amorphous Ga-Zn mixed oxide with a molar Ga-to-Zn ratio of 1:1, O atom (neighbours Ga at 1.89 Å (which has 4 O), Zn at 2.02 Å (3 O), Ga at 2.04 Å (4 O), Zn at 2.19 Å (4 O); 2.15 Å from the defect) at an O vacancy (charge +1; the missing O was bonded to 1 Ga and 2 Zn; nearest metals Ga at 1.6 Å, Zn at 1.9 Å, Zn at 1.9 Å, Zn at 3.4 Å and Zn at 3.5 Å)
functional: LAK on r2SCAN geometries
remark: a learned potential made the glass; this form is never the stable one in HSE06
net s spin on the atom (in its PAW sphere): 0.008 electrons
net p spin on the atom (in its PAW sphere): 0.045 electrons

amorphous 1:3:6 indium-gallium-zinc oxide, O atom (neighbours Zn at 1.91 Å (which has 3 O), Zn at 1.97 Å (4 O), Zn at 2.17 Å (4 O), In at 2.18 Å (5 O); 1.92 Å from the defect) at an O vacancy holding one H (charge 0; as H on metal; the missing O was bonded to 1 In and 2 Zn; nearest metals Zn at 1.8 Å, In at 2.2 Å, Zn at 2.5 Å, Zn at 2.8 Å and Zn at 3.0 Å)
functional: DFT-r2SCAN
remark: a learned potential made the glass; it may ionize in a larger cell; this form is never the stable one in HSE06
net s spin on the atom (in its PAW sphere): 0.009 electrons
net p spin on the atom (in its PAW sphere): 0.075 electrons